Task: estimate the HSE06 result for Mo on W's site in free-standing monolayer WSe2 (2H) under 4% biaxial tension (remark: not checked against measurements).
Answer: formation energy when neutral (from bcc Mo and bcc W) -0.39 eV